Simulation summary

molybdenite (MoS2) [P6_3/mmc], point defect C_i | DFT-HSE06 (remark: a lower state may be missing; a charge may not be stable; this method missed its lab check) | double acceptor level (2−/1−) above E_v 1.16 eV | double acceptor level (2−/1−) below E_c 0.29 eV